First-principles data

| formula | symmetry | system | method | remark | result |
|---|---|---|---|---|---|
| cubic scandium(III) oxide | #206 | Al_Sc-V_O associate, q = +2, 6-fold coordinated Sc site, host Sc–O bond lengths 2.08–2.16 Å | r²SCAN | - | Bader charge of O (one atom 3.2 Å from the defect's centre) -1.40 e; Bader charge of Sc (one atom 3.2 Å from the defect's centre) 2.01 e; Bader charge of O (one atom 3.3 Å from the defect's centre) -1.40 e; Bader charge of Sc (one atom 3.5 Å from the defect's centre) 2.08 e; Bader charge of Sc (mean over 2 atoms 3.6 Å from the defect's centre) 2.08 e; Bader charge of O (mean over 2 atoms 4.4 Å from the defect's centre) -1.37 e |
| dissociation of adsorbed AlCl3 into adsorbed AlCl2 and Cl on the I-covered, Al-terminated Al3Ti(110) surface (6.4 I nm⁻²) | - | 1.4 nm² surface supercell | rev-vdW-DF2 | this method missed its lab check on clean surfaces' barriers; the layer has a lower arrangement that the search missed; the saddle has no imaginary mode on a rigid slab; getting through the layer probably has a higher barrier; the saddle is mainly another motion than the bond's breaking; it binds differently on the clean surface | energy of the transition state less that on the clean surface, both relative to the gas 2.42 eV |
| β-gallia | #12 | S_O-V_O associate, O sites with 3 Ga ligands, mean bond length 1.91 Å, and 4 Ga ligands, mean bond length 2.01 Å, net spin moment 0 μB when the charge is +2 and 1 μB when it is +1, metastable geometry at charge +1 | r²SCAN | one charge is never the lowest (negative U); one charge would lose its carrier to a band | mass-weighted displacement ΔQ between the charge states (+2/+1) 2.20 amu^½ Å; largest displacement of an atom between the charge states (+2/+1) 0.12 Å |
| (0001) LaF3 | - | ligand transfer F* + TiBr4 → Br* + TiFBr3, which hands Br to a top La atom (originally bonded to 9 F), surface unit cell of 1.33 nm² | r2SCAN+rVV10 | this method missed its lab check on barriers; a higher saddle may lie on the way; other bonds change too; the saddle may be that of another motion | activation barrier (from the adsorbed state) 0.37 eV; transition-state energy (relative to the separated reactants) -0.93 eV; reverse barrier (from the adsorbed products) 0.77 eV; overall barrier (largest rise from any state to a later one, desorption included) 1.35 eV |
| θ-aluminium oxide | - | Fe_i migration, path: the lowest for long-range travel along one line, charge +1 | PBEsol | the supercell may bias an open shell's anisotropy; not checked against measurements | slope of the migration barrier with tensile biaxial strain in the (001) plane 12 meV/%; slope of the migration barrier with tensile strain under uniaxial stress along [100] 1 meV/% |
| wurtzite gallium(III) nitride | #186 | Be_Ga-In_Ga associate, charge -1, atom: In with 4 N at 2.09 to 2.13 Å, part of the defect | HSE06 ΔSCF on r2SCAN geometries | such values missed their lab check, which had only other elements | core-level In 3d binding-energy shift (relative to In on Ga's site at charge 0) -0.45 eV |
| amorphous SiO2 with one OH group to six Si (modelled as Si36O75H6) | - | one NO molecule, at one cell's lowest site, centred 3.14 Å from the nearest atom of the undisturbed glass, closest contact N to O 2.90 Å | r2SCAN on r2SCAN+rVV10 geometries | not checked against measurements; the glass is a bond-switching model; the search can miss sites where the gas takes an electron or reacts | solution energy (from the free gas, negative if bound) -0.15 eV |
| zinc-blende InAs | F-43m | interstitial B, charge +1, no free-carrier scattering, 1e20 defects/cm³ | r2SCAN + T-matrix and Boltzmann transport | this method missed its lab check on dopants that give free carriers; the defect's scattering is probably a little low; the host's gap nearly or wholly closes in this functional | lattice thermal conductivity at 300 K (with only the defect's force-constant change, as if it had no mass) 10.4 W/(m K) |
| GaAlSb2 | P-4m2 | Ba on Ga's site, an ordered alloy | DD-RSH-CAM | a further charge may be stable; this method missed its lab check | highest stable charge 0.00 e; lowest stable charge -1 e |
| Al-N bond breaking by H2SO4(aq) in AlN modeled as an Al(OH)2(H2O)-NHAl(OH)2(H2O) cluster | - | 3 additional explicit water molecules, 1 M preassociated etchant, incoming ligand binds to the metal first | ωB97M-V/SMD//B3LYP-D4 | this method missed its lab check; includes the metal's uptake of water; the metal may hold too few waters; forms with a further bridge, which can be much lower, were left out | Gibbs energy of the reactant complex relative to the separated reactants (25 °C) -79.2 kJ/mol; Gibbs energy of the first transition state relative to the separated reactants (Al-O forms, 25 °C) -40.5 kJ/mol; Gibbs energy of the second transition state relative to the separated reactants (Al-N breaks and H transfer, 25 °C) -21.8 kJ/mol; Gibbs energy of the product complex relative to the separated reactants (25 °C) -129.7 kJ/mol |
| gaseous Tb(C5Me5)2(allyl) | - | of the crystal in space group I-4, Z = 4 (primitive cell) | rev-vdW-DF2 | - | dipole moment 1.53 D; mean Tb-C bond length 2.655 Å |
| amorphous indium gallium zinc oxide with an atomic ratio of In:Ga:Zn = 2:3:1 | - | In atom (with a share of the trapped electrons; neighbours O at 2.14, 2.17 and 2.30 Å; nearest metal Zn at 2.74 Å; 1.99 Å from the defect) at an O vacancy with one H 3.0 Å away (charge -1; as H on metal; the missing O was bonded to 2 Ga and 1 Zn; the metals nearest to the vacant site are Zn at 1.8 Å, In at 2.0 Å, In at 2.5 Å, Ga at 3.3 Å and Ga at 3.5 Å) | r²SCAN | such values missed their lab check, which had only other elements; a learned potential made the glass; metals trap two of the electrons, and in HSE06 such forms are almost never as stable as charge +1; includes a lasting rearrangement of the glass | quadrupole coupling C_Q of ¹¹⁵In -370 MHz; field-gradient asymmetry η 0.84 |
| NH2/NH-terminated β-Si3N4(0001) (6.0 NH2 nm⁻², 6.0 NH nm⁻²) | - | reaction N-Zr(NEtMe)3* + NH3 → N-Zr(NH2)(NEtMe)2* + HNEtMe (co-reactant's ligand exchange; following N-H* + Zr(NEtMe)4 → N-Zr(NEtMe)3* + HNEtMe; the grafted Zr is bonded to one NH and one NH2 of the surface), surface cell area 1.50 nm² | transition-state theory on rev-vdW-DF2//r2SCAN+rVV10 | r2SCAN+rVV10 missed its lab check on barriers | log10 of the rate of crossing the barrier in s⁻¹ (from the gas at 1 Torr, per free site, 100 °C) -0.2; log10 of the rate of crossing the barrier in s⁻¹ (from the gas at 1 Torr, per free site, 200 °C) 0.4; log10 of the rate of crossing the barrier in s⁻¹ (from the gas at 1 Torr, per free site, 300 °C) 0.8; log10 of the rate of crossing the barrier in s⁻¹ (from the gas at 1 Torr, per free site, 400 °C) 1.1; log10 of the rate constant of crossing the barrier in s⁻¹ (from the adsorbed state, 100 °C) 2.8; log10 of the rate constant of crossing the barrier in s⁻¹ (from the adsorbed state, 200 °C) 4.9 |
| interstitial O near the a-ZrO2/a-Al2O3 interface | - | interface 2, 0.2 Å into a-Al2O3, bonds to 1 Al + 1 O + 2 Zr (q = 0) and to 2 Al + 1 Zr (q = -2) | HSE06 | one site in one model | net spin moment (charge state -1) 1 μB; length of the O atom's shortest bond, to Al (charge state -1) 1.973 Å; intrinsic atomic orbital (IAO) charge of the O atom (charge state -1) -0.59 e; largest Hirshfeld spin of one atom, on O (charge state -1) 0.53 μB |
| elementary step MoO2I2* → MoO2I* + I* on CO-covered Mo(110) with 10.7 preadsorbed CO per nm² | - | 1.12 nm² surface supercell | harmonic transition-state theory on optB88-vdW//rev-vdW-DF2 | the same calculation in rev-vdW-DF2 missed its lab check on clean surfaces' barriers; the layer rearranges into a higher form than its reference, and a lower one may exist; the barrier may be too high, as the path starts above the reactants' lowest state; the saddle has no imaginary mode on a rigid slab; may be too fast, as any rise to the separated fragments isn't counted | log10 of the forward rate constant in s⁻¹ (200 °C) -0.9; log10 of the forward rate constant in s⁻¹ (300 °C) 1.4; log10 of the forward rate constant in s⁻¹ (400 °C) 3.0 |
| amorphous ternary oxide containing indium and zinc in a mole ratio of 1 to 1 | - | O atom (neighbours Zn at 1.94 Å (which has 4 O), Zn at 2.04 Å (4 O), In at 2.17 Å (6 O), In at 2.45 Å (4 O); 3.85 Å from the defect) at an O vacancy (charge 0; the missing O was bonded to 1 In and 2 Zn; nearest metals Zn at 1.7 Å, In at 1.8 Å, Zn at 2.3 Å, Zn at 3.4 Å and Zn at 3.5 Å) | r2SCAN with half a core hole | such values missed their lab check; a learned potential made the glass; the structure isn't a minimum in HSE06 | shift of the onset of the O K-edge absorption (relative to the same atom without the defect) -0.13 eV; shift of the centroid of the O K-edge absorption (relative to the same atom without the defect) 0.05 eV |